Simulation summary

rev-vdW-DF2 gives the splitting of a C6 chain into CCCC and C2 (all adsorbed) on the (10-15) face of ruthenium (chain-C6: a chain of bare carbon atoms) (remark: not checked against measurements) a reaction energy (each species adsorbed separately) of -0.81 eV.